Relaxed structures from a DFT study of In on Ga's site at the perfect screw dislocation in GaP (F-43m)

They can include metastable forms and reference structures, such as a clean host or a free molecule. Learned potentials proposed many of the starting structures, and made any amorphous part.

The defect in the dipole's cell (Ga287InP288, charge -1, net moment 1 μB), relaxed in r2SCAN:
576
Lattice="20.4179 -18.8984 1.9269 19.8643 18.8984 -1.9277 0 0 15.4207" pbc="T T T"
Ga 28.945 9.835 -0.933
P 13.312 8.984 -0.722
P 26.704 9.098 -0.725
Ga 13.308 6.626 -0.65
Ga 15.536 9.786 -0.573
Ga 24.451 13.036 -0.571
P 17.798 5.885 -0.484
P 24.485 5.939 -0.54
Ga 20.021 6.693 -0.467
P 20.01 9.054 -0.507
Ga 22.235 9.862 -0.544
P 15.536 12.145 -0.539
P 22.227 12.225 -0.485
Ga 17.755 12.956 -0.452
Ga 17.827 3.527 -0.344
P 17.738 15.315 -0.309
Ga 19.945 16.136 -0.28
Ga 39.145 0.382 0.03
P 19.87 18.491 -0.023
Ga 5.564 0.461 0.099
Ga 13.574 -2.844 0.365
Ga 26.883 -2.698 0.405
Ga 28.876 0.491 0.382
P 5.475 2.807 0.37
Ga 34.581 3.468 0.43
P 32.371 2.635 0.61
Ga 7.7 3.558 0.606
Ga 11.348 -6.054 0.744
P 11.393 -3.735 0.662
P 7.701 5.928 0.707
P 29.226 -6.674 0.79
Ga 30.079 6.681 0.874
P 9.941 9.04 0.939
P 30.082 9.048 0.948
Ga 9.934 6.675 1.022
P 9.088 -6.701 1.076
Ga 31.461 -5.931 1.127
P 31.481 -3.57 1.12
Ga 27.832 3.683 1.249
P 27.821 6.014 1.175
Ga 12.184 9.782 1.163
Ga 25.589 9.886 1.241
P 12.238 2.678 1.291
P 14.442 5.852 1.32
P 25.59 12.253 1.311
Ga 16.667 6.653 1.421
Ga 23.367 6.724 1.394
P 16.661 9.014 1.371
P 23.361 9.088 1.368
Ga 18.884 9.821 1.421
Ga 14.412 12.928 1.378
P 4.556 -3.498 1.522
Ga 33.687 -2.817 1.519
Ga 6.768 -2.662 1.453
P 10.301 -0.553 1.502
P 25.628 2.798 1.525
Ga 14.455 3.491 1.465
P 21.143 5.916 1.468
P 18.875 12.182 1.47
Ga 21.094 12.993 1.466
P 18.949 2.739 1.619
Ga 21.165 3.554 1.603
P 21.065 15.351 1.619
Ga 12.44 0.353 1.842
Ga 25.581 0.422 1.825
P 33.56 -0.468 1.905
P 16.819 -0.437 1.943
P 23.397 -0.381 1.908
Ga 2.196 0.421 1.93
Ga 19.025 0.385 1.89
P 6.687 -0.323 2.006
Ga 35.786 0.351 1.962
P 19.223 -16.159 2.208
Ga 21.435 -15.341 2.22
P 21.327 -3.55 2.193
Ga 16.883 -2.794 2.183
Ga 23.541 -2.728 2.223
P 19.143 -6.719 2.345
Ga 21.365 -5.908 2.346
P 14.67 -3.607 2.312
P 35.736 2.705 2.306
Ga 4.361 3.587 2.31
P 21.412 -12.981 2.351
Ga 16.934 -12.252 2.4
Ga 23.634 -12.177 2.421
P 16.93 -9.888 2.448
P 23.629 -9.816 2.447
Ga 19.154 -9.08 2.396
Ga 14.681 -5.966 2.442
P 27.995 -3.509 2.445
P 14.71 -13.058 2.5
P 25.846 -6.655 2.495
Ga 10.196 -2.801 2.499
Ga 25.853 -9.01 2.572
P 8.825 2.886 2.62
Ga 31.223 3.504 2.647
Ga 12.456 -9.111 2.657
P 12.459 -6.754 2.669
Ga 28.082 -5.87 2.651
P 31.22 5.876 2.739
Ga 8.744 0.565 2.895
Ga 28.834 0.624 2.942
Ga 28.95 9.854 2.924
P 11.08 5.869 3.016
P 32.607 -6.762 3.073
Ga 7.964 -5.862 3.062
Ga 11.078 3.499 3.116
Ga 26.705 6.751 3.148
P 13.307 9.004 3.136
P 26.708 9.11 3.144
P 7.987 -3.484 3.222
In 30.323 -2.742 3.201
P 28.954 2.944 3.155
Ga 13.312 6.642 3.207
P 24.483 5.95 3.318
P 20.008 9.048 3.347
Ga 15.535 9.792 3.283
Ga 22.233 9.856 3.311
P 15.532 12.152 3.318
Ga 24.449 13.027 3.278
P 34.823 -3.613 3.439
Ga 24.502 3.587 3.438
P 17.791 5.874 3.372
Ga 20.015 6.686 3.387
P 22.226 12.218 3.368
Ga 17.752 12.96 3.405
Ga 3.41 -2.723 3.507
P 15.589 2.699 3.452
P 22.285 2.777 3.55
Ga 17.813 3.513 3.513
Ga 37.033 -2.796 3.561
P 17.729 15.32 3.551
Ga 19.939 16.141 3.579
P 3.267 -0.377 3.837
P 20.136 -0.409 3.84
P 36.98 -0.439 3.822
P 26.79 -0.319 3.762
Ga 15.628 0.353 3.813
Ga 22.326 0.42 3.812
P 19.858 18.496 3.849
P 13.381 -0.46 3.916
Ga 5.447 0.428 3.919
Ga 39.177 0.385 3.861
Ga 32.596 0.376 3.954
P 22.564 -16.123 4.125
P 18.002 -3.584 4.124
Ga 20.213 -2.764 4.093
Ga 18.089 -15.383 4.168
P 24.669 -3.501 4.22
Ga 13.523 -2.81 4.22
P 5.487 2.798 4.227
P 18.067 -13.019 4.306
Ga 20.288 -12.209 4.288
P 20.28 -9.846 4.326
P 22.495 -6.676 4.299
Ga 18.028 -5.943 4.268
Ga 26.88 -2.663 4.27
P 30.429 -0.417 4.349
Ga 34.607 3.505 4.294
P 24.76 -12.953 4.355
Ga 15.813 -9.11 4.392
Ga 22.505 -9.038 4.359
P 15.808 -6.75 4.356
Ga 24.721 -5.864 4.382
Ga 13.589 -12.266 4.47
Ga 26.985 -12.163 4.523
P 13.59 -9.908 4.536
P 26.986 -9.806 4.523
P 11.277 -3.509 4.498
P 32.395 2.704 4.475
Ga 7.69 3.673 4.502
P 29.233 -6.688 4.647
Ga 11.299 -5.905 4.593
P 7.684 6.003 4.575
Ga 29.224 -9.05 4.739
Ga 30.072 6.676 4.727
P 9.944 9.047 4.796
P 30.078 9.043 4.799
P 9.08 -6.674 4.937
Ga 9.938 6.686 4.875
Ga 31.504 -6.058 5.003
P 27.829 5.961 5.045
Ga 12.189 9.77 5.048
Ga 27.827 3.598 5.149
Ga 25.578 9.893 5.098
P 31.604 -3.749 5.153
P 12.225 2.63 5.177
P 14.435 5.835 5.176
P 16.66 9.009 5.224
P 23.356 9.085 5.225
P 25.575 12.251 5.171
Ga 14.415 12.921 5.246
Ga 6.787 -2.698 5.282
Ga 14.448 3.466 5.331
P 21.138 5.917 5.324
Ga 16.662 6.646 5.277
Ga 23.361 6.722 5.253
Ga 18.885 9.819 5.275
P 18.879 12.182 5.322
Ga 21.101 12.996 5.319
P 4.563 -3.512 5.37
Ga 33.759 -2.844 5.408
P 25.609 2.811 5.379
Ga 8.715 0.523 5.513
P 18.947 2.739 5.471
Ga 21.162 3.558 5.457
P 21.075 15.357 5.469
P 33.782 -0.487 5.746
P 16.813 -0.444 5.741
Ga 19.009 0.383 5.718
Ga 25.665 0.457 5.651
P 6.578 -0.372 5.794
P 23.454 -0.366 5.758
Ga 2.197 0.421 5.818
Ga 35.933 0.362 5.808
Ga 12.351 0.318 5.912
Ga 16.874 -2.798 6.025
P 19.229 -16.159 6.06
Ga 21.44 -15.343 6.072
P 14.663 -3.614 6.136
P 21.331 -3.542 6.058
Ga 23.543 -2.715 6.094
P 21.418 -12.982 6.205
P 19.148 -6.712 6.206
Ga 21.37 -5.902 6.206
P 35.76 2.706 6.157
Ga 4.358 3.586 6.151
Ga 16.944 -12.238 6.258
Ga 23.64 -12.174 6.277
P 16.936 -9.876 6.308
P 23.633 -9.814 6.301
Ga 19.159 -9.073 6.255
P 25.856 -6.658 6.346
Ga 14.679 -5.973 6.284
P 28.096 -3.508 6.314
P 14.721 -13.032 6.365
Ga 25.863 -9.019 6.423
P 8.82 2.762 6.41
Ga 12.452 -9.114 6.479
P 12.451 -6.753 6.465
Ga 28.091 -5.871 6.508
Ga 31.183 3.501 6.522
Ga 10.195 -2.894 6.567
P 30.431 -0.549 6.616
P 31.205 5.873 6.596
Ga 28.944 9.839 6.781
Ga 7.944 -5.874 6.931
Ga 30.349 -2.89 6.892
P 10.289 -0.57 6.908
Ga 11.039 3.5 6.946
P 11.067 5.865 6.867
P 32.613 -6.782 6.981
P 28.951 2.791 7.032
Ga 26.696 6.76 6.985
P 13.315 8.975 6.996
P 26.701 9.111 6.992
P 7.948 -3.511 7.108
Ga 13.309 6.62 7.064
Ga 15.539 9.782 7.14
Ga 24.452 13.035 7.142
P 17.799 5.884 7.228
P 24.48 5.946 7.173
Ga 20.021 6.693 7.246
P 20.011 9.054 7.205
Ga 22.236 9.863 7.168
P 15.539 12.141 7.176
P 22.227 12.225 7.227
P 34.845 -3.621 7.336
P 15.616 2.704 7.314
Ga 24.498 3.584 7.311
Ga 17.757 12.954 7.26
Ga 37.043 -2.797 7.437
Ga 3.424 -2.716 7.357
P 22.278 2.777 7.405
Ga 17.827 3.527 7.369
P 17.746 15.312 7.411
Ga 19.951 16.136 7.434
P 26.689 -0.38 7.637
Ga 32.499 0.315 7.598
Ga 22.316 0.419 7.645
P 3.35 -0.366 7.701
P 20.109 -0.404 7.688
P 36.975 -0.444 7.724
Ga 15.79 0.363 7.666
Ga 39.163 0.385 7.742
P 19.873 18.49 7.693
P 13.638 -0.487 7.754
Ga 5.565 0.46 7.811
Ga 20.2 -2.759 7.949
Ga 28.808 0.559 7.913
P 22.561 -16.12 7.985
Ga 18.104 -15.373 8.025
P 17.986 -3.577 7.979
Ga 20.295 -12.206 8.142
Ga 18.018 -5.938 8.123
P 24.695 -3.516 8.066
Ga 13.573 -2.843 8.077
Ga 26.924 -2.705 8.144
P 5.476 2.807 8.082
Ga 34.583 3.466 8.136
P 18.075 -13.014 8.161
P 24.762 -12.951 8.213
P 20.285 -9.846 8.18
Ga 15.803 -9.105 8.249
Ga 22.509 -9.039 8.215
P 15.795 -6.742 8.213
P 22.498 -6.68 8.154
Ga 24.725 -5.873 8.236
Ga 13.576 -12.254 8.329
P 32.362 2.635 8.301
Ga 7.7 3.558 8.317
Ga 26.981 -12.145 8.407
P 13.571 -9.884 8.392
P 26.986 -9.791 8.392
P 11.392 -3.734 8.373
P 7.702 5.928 8.417
P 29.226 -6.681 8.503
Ga 11.348 -6.053 8.456
Ga 29.229 -9.045 8.598
Ga 30.078 6.683 8.589
Ga 9.934 6.675 8.733
P 9.941 9.04 8.651
P 30.081 9.049 8.66
P 9.088 -6.698 8.787
Ga 31.456 -5.929 8.84
P 31.449 -3.557 8.912
P 27.822 6.01 8.883
Ga 12.182 9.786 8.873
P 12.238 2.678 9.002
Ga 27.837 3.678 8.964
P 14.443 5.849 9.033
Ga 25.589 9.887 8.96
P 25.59 12.254 9.026
Ga 16.667 6.653 9.133
Ga 23.367 6.726 9.11
P 16.662 9.013 9.084
P 23.361 9.089 9.082
Ga 18.885 9.821 9.133
Ga 14.406 12.934 9.086
P 4.558 -3.499 9.234
Ga 33.677 -2.812 9.235
Ga 6.768 -2.662 9.164
P 10.301 -0.552 9.212
P 25.631 2.794 9.227
Ga 14.455 3.489 9.178
P 21.143 5.917 9.182
P 18.876 12.181 9.182
Ga 21.095 12.993 9.178
P 18.95 2.739 9.332
Ga 21.166 3.555 9.319
P 21.068 15.351 9.332
Ga 25.585 0.418 9.53
P 33.548 -0.467 9.569
P 23.399 -0.381 9.613
Ga 35.778 0.348 9.65
Ga 2.197 0.421 9.643
Ga 12.439 0.354 9.554
Ga 19.025 0.386 9.609
P 16.819 -0.436 9.658
P 6.687 -0.324 9.718
P 19.227 -16.157 9.922
Ga 21.439 -15.338 9.932
P 21.334 -3.549 9.903
Ga 16.88 -2.793 9.896
Ga 23.552 -2.728 9.938
P 14.668 -3.607 10.024
P 35.725 2.698 10.016
Ga 4.361 3.588 10.021
P 21.416 -12.978 10.063
Ga 16.934 -12.254 10.11
Ga 23.637 -12.172 10.132
Ga 19.155 -9.08 10.107
P 19.145 -6.718 10.056
Ga 21.367 -5.906 10.057
P 14.708 -13.06 10.209
P 16.93 -9.888 10.158
P 23.635 -9.81 10.157
P 25.863 -6.643 10.205
Ga 14.68 -5.966 10.154
P 28.123 -3.491 10.185
Ga 10.196 -2.801 10.21
Ga 25.861 -9.001 10.283
P 8.825 2.886 10.331
Ga 12.456 -9.111 10.369
P 12.459 -6.754 10.38
Ga 28.103 -5.855 10.369
Ga 28.9 0.563 10.445
Ga 31.214 3.489 10.364
P 31.219 5.863 10.447
Ga 8.744 0.566 10.606
Ga 28.95 9.85 10.638
P 11.08 5.871 10.727
P 32.602 -6.759 10.783
Ga 7.964 -5.862 10.775
Ga 30.351 -2.767 10.832
P 28.965 2.874 10.837
Ga 11.078 3.5 10.827
P 13.306 9.007 10.845
P 7.987 -3.484 10.933
Ga 13.311 6.644 10.918
Ga 26.714 6.733 10.866
P 26.712 9.097 10.858
P 24.487 5.944 11.03
Ga 15.533 9.797 10.992
Ga 22.232 9.856 11.024
P 15.527 12.157 11.026
Ga 24.449 13.028 10.991
Ga 24.514 3.581 11.148
P 17.791 5.874 11.084
Ga 20.015 6.686 11.1
P 20.008 9.048 11.059
P 22.226 12.218 11.08
Ga 17.748 12.963 11.115
P 34.816 -3.608 11.15
Ga 3.412 -2.723 11.219
P 15.59 2.699 11.164
Ga 17.813 3.513 11.225
Ga 37.025 -2.794 11.271
P 22.294 2.774 11.262
P 17.727 15.323 11.258
Ga 19.936 16.142 11.289
P 26.84 -0.314 11.425
P 36.958 -0.439 11.526
Ga 15.628 0.353 11.527
Ga 22.347 0.418 11.529
P 13.38 -0.46 11.627
P 3.267 -0.377 11.551
P 20.15 -0.407 11.554
Ga 32.514 0.306 11.628
Ga 5.446 0.428 11.631
Ga 39.161 0.383 11.57
P 19.847 18.496 11.558
P 30.39 -0.609 11.743
P 22.565 -16.123 11.837
P 18.003 -3.584 11.833
Ga 20.215 -2.763 11.801
Ga 18.081 -15.386 11.879
P 24.705 -3.494 11.917
Ga 13.522 -2.811 11.931
P 5.487 2.799 11.938
P 18.063 -13.022 12.017
Ga 20.286 -12.209 11.998
P 20.281 -9.846 12.036
P 22.501 -6.673 12.008
Ga 18.027 -5.943 11.978
Ga 26.931 -2.651 11.968
Ga 34.573 3.473 12.009
P 24.76 -12.952 12.066
Ga 15.811 -9.113 12.103
Ga 22.508 -9.035 12.069
P 15.808 -6.752 12.066
Ga 24.729 -5.857 12.089
Ga 13.586 -12.274 12.182
Ga 26.985 -12.162 12.233
P 13.589 -9.914 12.247
P 26.987 -9.805 12.234
P 11.277 -3.51 12.209
P 32.361 2.651 12.187
Ga 7.69 3.675 12.212
Ga 11.299 -5.906 12.305
P 7.685 6.004 12.286
P 29.233 -6.689 12.36
Ga 30.075 6.66 12.441
Ga 29.223 -9.047 12.451
P 9.943 9.05 12.507
P 30.079 9.031 12.51
P 9.08 -6.677 12.649
Ga 9.938 6.689 12.586
Ga 31.491 -6.012 12.698
P 31.515 -3.694 12.73
Ga 12.184 9.787 12.748
P 27.845 5.911 12.753
Ga 25.58 9.889 12.808
P 12.225 2.63 12.887
Ga 27.861 3.529 12.869
P 14.434 5.837 12.885
P 16.658 9.011 12.933
P 23.357 9.082 12.935
P 25.575 12.248 12.882
Ga 6.787 -2.698 12.993
Ga 14.447 3.468 13.041
P 21.14 5.916 13.035
Ga 16.661 6.648 12.987
Ga 23.364 6.718 12.963
Ga 18.883 9.821 12.985
P 18.877 12.184 13.031
Ga 14.408 12.931 12.953
Ga 21.098 12.997 13.029
P 4.564 -3.512 13.083
Ga 33.697 -2.831 13.09
P 25.624 2.801 13.089
Ga 8.715 0.524 13.224
P 18.95 2.738 13.181
Ga 21.167 3.555 13.166
P 21.073 15.358 13.178
Ga 19.015 0.382 13.428
Ga 25.736 0.452 13.351
P 33.728 -0.485 13.459
P 6.579 -0.372 13.505
P 16.817 -0.445 13.451
P 23.502 -0.365 13.468
Ga 35.886 0.344 13.511
Ga 2.188 0.421 13.527
Ga 12.35 0.318 13.622
Ga 16.875 -2.799 13.735
P 19.222 -16.161 13.77
Ga 21.435 -15.344 13.782
P 14.664 -3.616 13.846
P 21.337 -3.542 13.759
Ga 23.552 -2.717 13.785
P 21.416 -12.983 13.915
P 19.147 -6.715 13.915
Ga 21.37 -5.902 13.912
P 35.746 2.694 13.868
Ga 4.356 3.586 13.86
Ga 16.932 -12.25 13.969
Ga 23.639 -12.174 13.987
P 16.931 -9.885 14.018
P 23.633 -9.813 14.011
Ga 19.155 -9.077 13.964
Ga 14.678 -5.975 13.994
P 28.097 -3.489 14.025
P 14.709 -13.055 14.075
Ga 25.863 -9.016 14.132
P 25.859 -6.654 14.055
P 8.821 2.763 14.12
Ga 12.451 -9.12 14.19
P 12.45 -6.757 14.176
Ga 28.092 -5.852 14.213
Ga 31.174 3.469 14.248
Ga 10.195 -2.895 14.278
P 31.204 5.852 14.31
P 30.461 -0.507 14.472
Ga 7.944 -5.875 14.642
Ga 30.355 -2.824 14.551
P 10.288 -0.57 14.618
P 11.066 5.867 14.577
P 32.604 -6.762 14.673
Ga 11.039 3.501 14.656
Ga 26.705 6.743 14.684
P 7.948 -3.512 14.819
P 28.958 2.734 14.794
P 34.825 -3.611 15.018
P 15.615 2.705 15.022
Ga 24.506 3.576 15.019
Ga 37.027 -2.795 15.136
Ga 3.422 -2.715 15.067
P 22.284 2.773 15.113
Ga 22.335 0.415 15.346
P 3.348 -0.365 15.408
P 20.122 -0.404 15.394
P 26.731 -0.366 15.386
P 36.951 -0.443 15.432
Ga 32.464 0.289 15.38
Ga 15.789 0.362 15.374
P 13.638 -0.488 15.463
P 22.558 -16.121 15.694
Ga 18.089 -15.38 15.733
P 17.99 -3.578 15.687
Ga 20.205 -2.76 15.652
Ga 18.018 -5.939 15.832
P 24.67 -3.52 15.765
P 18.069 -13.02 15.871
P 24.761 -12.952 15.923
Ga 20.289 -12.211 15.851
P 20.281 -9.85 15.89
Ga 22.505 -9.043 15.924
P 15.795 -6.744 15.922
P 22.493 -6.684 15.863
Ga 24.718 -5.877 15.94
Ga 13.57 -12.265 16.04
Ga 15.8 -9.109 15.959
Ga 26.981 -12.145 16.117
P 13.569 -9.892 16.102
P 26.985 -9.791 16.102
Ga 29.227 -9.04 16.308
